Q: What does r2SCAN+rVV10 give for Ga3Ni3Ru2FeMn3 (Imm2, orthorhombic)?
A: The N(E) within ~0.4 eV of E_F is 0.515 states/eV per atom, the electron spin polarization in an energy window around E_F is 58.79 %, the largest atomic spin magnetic moment is 3.369 μ_B and the ΔE_mix vs. F-43m MnRuNiGa and F-43m MnFeNiGa is -4.146 meV/atom.

Task: estimate the r²SCAN result for SnAu4Pd (P-1, triclinic).
Answer: N(E) within ~0.4 eV of E_F 0.319 states/eV per atom and highest zone-center phonon frequency of the computed cell 142.4 cm^-1

Task: estimate the LAK result for Mn8BC3 (P422, tetragonal).
Answer: N(E) within ~0.4 eV of E_F 1.106 states/eV per atom

Task: estimate the HSE06 result for Pd2Cr (Fmmm, orthorhombic).
Answer: N(E) within ~0.4 eV of E_F 0.464 states/eV per atom, highest zone-center phonon frequency of the computed cell 243.5 cm^-1 and largest atomic spin magnetic moment 3.631 μ_B

Q: What does AM05 give for CuAl2-type NiZr2?
A: The N(E) within ~0.4 eV of E_F is 1.165 states/eV per atom.

Task: estimate the r²SCAN result for Nb2Ta3HfC6 (P3m1, trigonal).
Answer: N(E) within ~0.4 eV of E_F 0.298 states/eV per atom

Q: What does PBEsol give for CdB2C2 (Pnnm, orthorhombic)?
A: The N(E) within ~0.4 eV of E_F is 0.106 states/eV per atom and the highest zone-center phonon frequency of the computed cell is 1114 cm^-1.

Task: estimate the AM05 result for HfGe (Pnma, orthorhombic).
Answer: N(E) within ~0.4 eV of E_F 0.273 states/eV per atom